{"compound": "m-HfO₂", "system": "molybdenum dopant on a hafnium site (MoHf), charge -2, spin 1, about C1 symmetry, nucleus: Mo with 6 O at 2.06 to 2.36 Å, part of the defect and with the most spin", "method": "r2SCAN on HSE06 geometries", "remark": "not checked against measurements; this charge is never the stable one; the sign means little, as η is near 1", "molybdenum-95 NQCC [MHz]": 3.71}